Simulation summary

- Rb2PdI3Br (Amm2): HSE06 calculated least direct gap 2.02 eV
- RbNa2As (Fm-3m): HSE06 calculated least direct gap 1.15 eV
- Cs2PaF7 (Pmmn): HSE06 calculated least direct gap 6.82 eV
- Sr4Ta2O9 (P321): HSE06 calculated least direct gap 5.72 eV, density 6.32 g/cm³, energy above competing phases 21 meV/atom
- Ba2ZnAs2 (Ibam): HSE06 calculated least direct gap 1.36 eV, density 5.29 g/cm³, energy above competing phases -68 meV/atom
- SrY2Sc2O7 (I4/mmm): r²SCAN calculated least direct gap 4.07 eV
- NaCaLuF6 (P3): HSE06 calculated least direct gap 9.67 eV, density 5.38 g/cm³, energy above competing phases 2 meV/atom
- MgSi(BO3)2 (R-3): HSE06 calculated least direct gap 8.11 eV, density 3.45 g/cm³, energy above competing phases 88 meV/atom
- ordered Na0.5Li0.5LuO2 (Cccm): HSE06 calculated least direct gap 5.80 eV, density 7.38 g/cm³
- LiAgCr2S4 (Cm): r²SCAN calculated least direct gap 1.26 eV
- rock-salt BaSe (Fm-3m): PBE calculated least direct gap 2.23 eV; vs measured: smallest direct gap = 3.66 eV (NaCl structure, 2 K, at X)
- BaSi2O2N2 (Cmc21): HSE06 calculated least direct gap 4.52 eV
- Li2MnO2 (C2): HSE06 calculated least direct gap 2.70 eV
- Cs2AgNbS4 (I-4): HSE06 calculated least direct gap 2.35 eV
- TlBiO3 (R-3): HSE06 calculated least direct gap 2.18 eV
- Zn7Ga11Sn7P25 (P1): HSE06 calculated least direct gap 1.98 eV
- Pb2CdCl6 (Pmc21): HSE06 calculated least direct gap 3.76 eV
- BiScSe3 (Pnma): HSE06 calculated least direct gap 1.78 eV
- LiMnF3 (P-1): r²SCAN calculated least direct gap 3.36 eV
- BaYAgTe3 (Cmcm): HSE06 calculated least direct gap 1.70 eV
- Co2CrCl6 (C2/m): r2SCAN+U+rVV10 calculated least direct gap 1.17 eV
- NaTlCa2S4 (Cmmm): HSE06 calculated least direct gap 1.49 eV
- ThCl2F2 (Pnma): r2SCAN+rVV10 calculated least direct gap 4.42 eV
- LiAuBr4 (P-42c): HSE06 calculated least direct gap 2.23 eV, density 4.46 g/cm³, energy above competing phases 37 meV/atom